r2SCAN meta-GGA predicts that rhombohedral Lu2CoNi3 (R-3m) has a softest optical mode frequency at q = 0 (negative if unstable) of 105.5 cm⁻¹.
r2SCANh gives monoclinic La2GaCu3O6 (C2/m) (remark: doubtful: it includes the strain energy of another functional's geometry) a ΔE_mix vs. R-3m LaCuO2 and R-3m GaCuO2 of 100.2 meV/atom.
PET-MAD-S 1.6 (machine-learned potential) gives monoclinic Ba3Mg2As4 (C2/m) a mean atomic volume of 29.8 A^3/atom.
GGA-PBEsol predicts that HgSn3Te3Se (Amm2) (on the lattice of PbSn3Te3Se) has a D(E) averaged from about 0.2 eV below to about 0.2 eV above EF of 0.245 states/eV per atom.
PET-OMAD-S (machine-learned potential) predicts that tetragonal BaMg2As2 (I4/mmm) has an average lattice thermal conductivity at room temperature of 3.122 W/(m·K), a phonon thermal conductivity κph in the plane normal to c at room temperature of 3.911 W/(m·K), a phonon thermal conductivity along the c-axis at room temperature of 1.545 W/(m·K) and a Tr(κL)/3 at room temperature with zero isotopic mass variance of 3.262 W/(m·K).
PET-OMat-S (machine-learned potential) gives rhombohedral AlBN2 (R3m) (3 GPa) an average lattice thermal conductivity at room temperature of 29.46 W/(m·K), a phonon thermal conductivity κph in the plane normal to c at room temperature of 24.09 W/(m·K), a phonon thermal conductivity along the c-axis at room temperature of 40.21 W/(m·K) and a Tr(κL)/3 at room temperature with zero isotopic mass variance of 29.78 W/(m·K).
MACE-MPA-0 (machine-learned potential) predicts that monoclinic PbCdSn2S4 (P2/m) has a Hill shear modulus of 20.16 GPa, a Young's modulus (Voigt–Reuss–Hill average) of 54.08 GPa, a Poisson's ratio (Voigt–Reuss–Hill average) of 0.342, a longitudinal wave velocity of the polycrystalline aggregate of 3.795 km/s, a shear sound speed (polycrystalline) of 1.861 km/s and an elastic Debye temperature θD of 214.4 K.
PBEsol+D3(BJ) gives monoclinic Rb5HBr3F (Cm) a hole eff. mass (directional harmonic avg.) of 6.275 m₀.
optB86b-vdW predicts that ScSI (R-3m) has an electron band mass of 2.14 m₀.
r2SCAN+D4 gives MgHg4Te5 (R3m) a computed E_gap of 0.00 eV.
rVV10 gives TiMoS2Te2 (P-6m2) a second-order elastic constant C13 of 22.22 GPa, a second-order elastic constant C33 of 52.30 GPa, a second-order elastic constant C44 of 9.23 GPa, a largest atomic spin magnetic moment of 0.182 μB and a Poisson's ratio (Voigt–Reuss–Hill average) of 0.309.
Stillinger-Weber (force field) gives trigonal Hg2ZnSe3 (P3m1) (8 GPa) (remark: without LO-TO splitting) a maximum zone-center phonon frequency (no LO-TO splitting) of 349 cm⁻¹.
HISS+SOC predicts that Ca2Rh (I4/mcm) has a D(E) averaged from about 0.2 eV below to about 0.2 eV above EF of 0.444 states/eV per atom.
PET-OMat-S (machine-learned potential) predicts that cubic KSrSb (F-43m) has an average lattice thermal conductivity at room temperature of 2.555 W/(m·K) and a Tr(κL)/3 at room temperature with zero isotopic mass variance of 2.566 W/(m·K).
GGA-PBEsol predicts that cubic SrTl (Pm-3m) has a D(E) averaged from about 0.2 eV below to about 0.2 eV above EF of 0.586 states/eV per atom and an average electron speed at the Fermi level of 7.577 10⁵ m/s.
GGA-PBEsol predicts that tetragonal NaAgCdSiO4 (I-4) has a second-order elastic constant C13 of 71.50 GPa, a second-order elastic constant C33 of 119.9 GPa, a second-order elastic constant C44 of 13.19 GPa, a Poisson's ratio (Voigt–Reuss–Hill average) of 0.400, a longitudinal wave velocity of the polycrystalline aggregate of 4.857 km/s and a shear sound speed (polycrystalline) of 1.987 km/s.